Computed values

hybrid DFT (HSE06) gives Cu2YGaS4 in I-4 (cell parameters taken from Cu2InGaS4) a calculated Eg (direct) of 2.724 eV. MACE-MPA-0 (machine-learned potential) predicts that Y3PdLi2 in P4/mmm has a cell volume per atom of 24.2 A^3/atom. hybrid DFT (HSE06) predicts that Fe9Ge in C2/m (P = 20 GPa) has a cell volume per atom of 11.2 A^3/atom. DFT (PBEsol) gives Sr2PtPd3 in R-3m ((10-10) in-plane biaxial strain of +0.8%) a lowest zone-center optical phonon frequency (negative if imaginary) of 81.75 cm^-1. DFT (LDA) predicts that Sb2OSeS in P1 (remark: without LO-TO splitting) has a maximum zone-center phonon frequency (no LO-TO splitting) of 607 cm^-1. r²SCAN+rVV10 predicts that SnBiO2I in I4mm (remark: doubtful) has a hole effective mass mh* harmonically averaged over directions of 1.211 m0. rSCAN gives hexagonal-diamond Ge in P63/mmc (shear strain of +3% between the [0001] and [11-20] directions) an energy relative to the unstrained structure of 2.847 meV per atom and a shear stress τ of 1.315 GPa. DFT (PBEsol) predicts that MgBe2ZnS4 in P-42m ((001) in-plane biaxial strain of +2%) has a cell volume per atom of 17.6 A^3/atom. DFT (LDA) gives MgAgIn in F-43m an E_form of -0.15 eV per atom. hybrid DFT (HSE06) predicts that GaAl4As5 in I-4 has a calculated Eg (direct) of 2.565 eV. DFT (LDA) gives TaAlB in Cmcm a cell volume per atom of 12.2 A^3/atom. PET-MAD-S 1.6 (machine-learned potential) predicts that Sn2Cd2STe2Se in Pm (remark: doubtful: it includes the strain energy of another functional's geometry) has an E_form of -0.41 eV per atom. DFT (PBEsol) gives Sr2ZrO3F2 in P4/nmm (cell parameters taken from Sr2TiO3F2) a lowest zone-center optical phonon frequency (negative if imaginary) of 49.57 cm^-1, an average high-frequency dielectric constant of 3.467, an isotropically averaged refractive index n(λ → ∞) of 1.862 and a birefringence (ne − no) of -0.072. MACE-MPA-0 (machine-learned potential) gives MgScGa6 in P4/mmm a bulk elastic modulus of 64 GPa. HSE12 gives L10 ZnPt in P4/mmm a mean density of states in a window of roughly ±0.4 eV centred on EF of 0.172 states/eV per atom and a maximum zone-centre phonon frequency ω_max of the modelled cell of 196.8 cm^-1. hybrid DFT (HSE06) predicts that V3Nb3Pt2 in Pmm2 has a mean density of states in a window of roughly ±0.2 eV centred on EF of 0.858 states/eV per atom. DFT (PBEsol) gives CsNa2BN2 in I4/mmm an E_form of -0.55 eV per atom. HSE12s+SOC gives Ti2Ru3IrAl2 in P4/mmm a calculated energy band gap of 0.00 eV. DFT (PBEsol) predicts that TaFeRu2 in P4/mmm has a mean density of states in a window of roughly ±0.4 eV centred on EF of 1.080 states/eV per atom, a spin polarisation of the electronic states near the Fermi level of -25.23 %, a maximum zone-centre phonon frequency ω_max of the modelled cell of 241.5 cm^-1 and a largest local spin magnetic moment μ_spin of 1.795 μ_B. PET-OMAD-S (machine-learned potential) predicts that hexagonal HfB2 (ε_[1-100] = +1%, uniaxial) has a lowest zone-center optical phonon frequency (negative if imaginary) of 412.4 cm^-1. hybrid DFT (HSE06) gives L12 NbRu3 (remark: without LO-TO splitting) a maximum zone-center phonon frequency (no LO-TO splitting) of 212 cm^-1. DFT (LDA) predicts that TaNbAs2 in Imm2 has a bulk elastic modulus of 193 GPa. hybrid DFT (HSE06) gives Ga2B2AsBi3 in C2 a mean density of states in a window of roughly ±0.2 eV centred on EF of 0.004 states/eV per atom. DFT (r2SCAN) predicts that LaY2LuO6 in P3m1 ((0001) in-plane biaxial strain of -1%) has a perpendicular strain ε⊥ along the (0001) normal of 1.172 %.